When the Zr2Be2Pb (201) surface in P4/mbm is calculated with DFT-r2SCAN, the WF is 4.05 eV.
We ran r2SCAN+rVV10 on the Gd2Os (201) surface in Pnma and found that its WF is 2.98 eV.
We ran DFT-r2SCAN on the C14 HoOs2 (10-12) surface and found that its WF is 3.61 eV.
When the (211) surface of Pd6SnSb in P4/mmm is calculated with DFT-r2SCAN, the WF is 4.54 eV.